Simulation summary

Within r2SCAN+rVV10 with HSE06 band edges, zirconium incorporated on the yttrium sublattice in YRbS2 (R-3m) (remark: further charges may be stable) is found to have a number of unpaired spins in charge state +1 of 0.00 and a number of unpaired spins in charge state 0 of 1.

Within r2SCAN with HSE06 band edges, magnesium incorporated on the lithium sublattice in Mo3InLiO8 (P3m1) (remark: further charges may be stable) is found to have a number of unpaired spins in charge state +1 of 0.00 and a number of unpaired spins in charge state 0 of 1.

Antimony incorporated on the tellurium sublattice in InSiTe3 (C2/m) (8j site at (0.24, 0.17, 0.74)) was studied in r2SCAN+rVV10 with HSE06 band edges, where its number of unpaired spins in charge state +1 equals 0.00, its number of unpaired spins in charge state 0 equals 1 and its number of unpaired spins in charge state -1 equals 0.00.

A vacancy on the strontium sublattice in Al2SrGeO6 (C2/c) was studied in r2SCAN with HSE06 band edges (remark: further charges may be stable), where its number of unpaired spins in charge state -1 equals 1 and its number of unpaired spins in charge state -2 equals 0.00.